Calculated properties

crystal  space group  case  method  remark  result
MnCo3Pd  Imm2, orthorhombic  -  LDA  doubtful  DOS near E_F (about ±0.2 eV) 1.432 states/eV per atom; degree of spin polarisation around E_F -16.60 %; maximum spin magnetic moment on a single atom 1.326 μB
chromium(II) sulfide  P6_3/mmc, hexagonal  +1.2% (0001) biaxial strain  PBEsol  -  elastic strain energy 1.777 meV per atom; average in-plane stress (tensile positive) 1.915 GPa